According to PET-OMAD-S (machine-learned potential), Cu$_{3}$La$_{6}$Ni [Amm2, No. 38] (+1% strain along the [010] axis, no transverse cell relaxation) has a lowest optical phonon at the zone centre (negative if imaginary) of -29.19 cm⁻¹.
At the r2SCAN+D3(BJ) level, Mg$_{5}$OTe$_{4}$ [I$\bar{4}$m2, No. 119] shows a lowest optical phonon at the zone centre (negative if imaginary) of 29.45 cm⁻¹, a mean electronic relative permittivity of 5.209, a long-wavelength refractive index (mean over directions) of 2.282 and a birefringence (extraordinary less ordinary index) of 0.115.
According to PBEsol, Pb5Se4Te [R3m] has a lowest optical phonon at the zone centre (negative if imaginary) of 24.60 cm⁻¹, a mean electronic relative permittivity of 12.49 and a long-wavelength refractive index (mean over directions) of 3.534.
According to PET-OMAD-S (machine-learned potential), wurtzite InN (+4.5% [1$\bar{1}$00]/[0001] shear strain) has a lowest optical phonon at the zone centre (negative if imaginary) of 80.34 cm⁻¹.